Computed values

* monoclinic hafnia, Rh$_{\mathrm{Hf}}$ defect, M$_{tot}$ = 0 μ_B at q = -3, M$_{tot}$ = 1 μ_B at q = -4, metastable state at q = -3: DD-r2SCAN (remark: a lower electronic state was found; one charge is never the lowest (negative U); such values missed their lab check) reorganization energy in charge state -3, from the optimized geometry of charge state -4 1.43 eV, Huang-Rhys parameter for charge state -3, from the relaxed geometry of charge state -4 40, energy of the effective phonon mode at charge -3, 1D configuration coordinate for the -3/-4 transition 31 meV, reorganization energy in charge state -4, from the optimized geometry of charge state -3 1.55 eV, Huang-Rhys parameter for charge state -4, from the relaxed geometry of charge state -3 51, energy of the effective phonon mode at charge -4, 1D configuration coordinate for the -3/-4 transition 27 meV
* β-Si3N4 (P63/m), interstitial C, net spin 1 μB at charge +1 and 2 μB at charge 0, in a metastable form at charge 0: DD-r2SCAN (remark: a lower electronic state was found; such values missed their lab check) reorganization energy in charge state +1, from the optimized geometry of charge state 0 1.38 eV, Huang-Rhys parameter for charge state +1, from the relaxed geometry of charge state 0 16, energy of the effective phonon mode at charge +1, 1D configuration coordinate for the +1/0 transition 79 meV, reorganization energy in charge state 0, from the optimized geometry of charge state +1 3.03 eV, Huang-Rhys parameter for charge state 0, from the relaxed geometry of charge state +1 62, energy of the effective phonon mode at charge 0, 1D configuration coordinate for the +1/0 transition 46 meV